Calculated properties

aminated monoclinic HfO2(001), with 3.8 bridging NH2 and 3.8 bridging OH per nm², Hf atom (in C8H25HfN4; bonded to 4 N, and to O and N of the surface) of reacted Hf(NMe2)4 (turned into C8H25HfN4 (with H from the slab, on N and O)), coverage 0.95 per nm²
functional: r²SCAN ΔSCF on r²SCAN+rVV10 geometries
remark: its lab check passed, but had no case like this; the surface is metastable, as it has a lower form; other products may be lower; less sure for a transition metal in a compound
ΔEB(Hf 4f7/2) relative to the substrate line: -0.79 eV
initial-state term of ΔEB(Hf 4f7/2) relative to the substrate line: -0.79 eV
screening component of the substrate-referenced hafnium 4f7/2 binding-energy shift: 0.00 eV